Calculated properties

We ran r2SCAN+rVV10 on the (01-18) face of rhombohedral SnInGeAs (No. 160) and found that its specific surface energy is 0.82 J m⁻².